Task: estimate the r2SCAN+rVV10 with HSE06 band edges result for the antifluorite K₂S(111)/orthorhombic CsS(010) interface.
Answer: valence offset (film less substrate) -0.167 eV and conduction offset (film less substrate) 0.485 eV

Q: What does r2SCAN+rVV10 with HSE06 band edges give for the orthorhombic Sb₂Se₃(101)/monoclinic Cu₂SiSe₃(010) interface?
A: The valence offset (film less substrate) is -0.670 eV and the conduction offset (film less substrate) is -0.743 eV.

Task: estimate the r2SCAN+rVV10 with HSE06 band edges result for F-43m GaSb(100) on P63/mmc SrCuAs(10-10).
Answer: valence offset (film less substrate) -0.0646 eV and conduction offset (film less substrate) 0.0253 eV

Q: What does r2SCAN+rVV10 with HSE06 band edges give for the cubic BaTe(100)/tetragonal BaS₃(100) interface, coincidence cell 2?
A: The valence offset (film less substrate) is 0.862 eV and the conduction offset (film less substrate) is 0.454 eV.

Task: estimate the r2SCAN+rVV10 with HSE06 band edges result for the zircon-type HfSiO₄(110)/tetragonal BaHfN₂(001) interface.
Answer: valence offset (film less substrate) -6.09 eV and conduction offset (film less substrate) -0.940 eV

Q: What does r2SCAN+rVV10 with HSE06 band edges give for the cubic AlAs(110)/monoclinic ScAl₃N₄(010) [wurtzite (11-20)] interface?
A: The valence offset (film less substrate) is 1.69 eV and the conduction offset (film less substrate) is -1.37 eV.

Q: What does r2SCAN+rVV10 with HSE06 band edges give for P21/m Y2S3(10-1) on Pm-3m PbTiO3(100)?
A: The valence offset (film less substrate) is 0.631 eV and the conduction offset (film less substrate) is 0.266 eV.

Task: estimate the r2SCAN+rVV10 with HSE06 band edges result for the cubic KBr(100)/tetragonal Rb₂CaH₄(001) interface.
Answer: valence offset (film less substrate) -0.878 eV and conduction offset (film less substrate) 0.211 eV